Simulation summary

Formula  Space group  System  Method  Result
Sc6CoTe2 (scandium cobalt telluride)  P-62m, #189  (10-10) surface plane  r2SCAN meta-GGA  surface energy 0.75 J/m2
Zr4PtGa intermetallic  I422, #97  -  RPBE  adsorption energy of H by RPBE -0.88 eV